Computed values

Compound & Symmetry & Method & Reflectance (450 nm) [%] & Reflectance (550 nm) [%] & Reflectance (633 nm) [%] & Reflectance (650 nm) [%] \\
\hline
tetragonal RuMg$_2$LaSr & P4/mmm & r²SCAN & 41 & 40 & 39 & 40 \\
orthorhombic Th$_2$B$_2$C$_3$ & Pnnm & r²SCAN & 35 & 43 & 39 & 38 \\
Ba2Zn4InGe3 & P-4m2 & r²SCAN & 54 & 49 & 48 & 48 \\
monoclinic ZnCa$_3$Ge$_3$ & C2/m & r²SCAN & 50 & 49 & 46 & 45 \\